Simulation summary

1. Sn3ZrSi4S2O14 (Pm): r2SCAN electron effective mass 0.41 electron masses
2. CdCaC2O6 (P2_1/c): r2SCAN electron effective mass 0.77 electron masses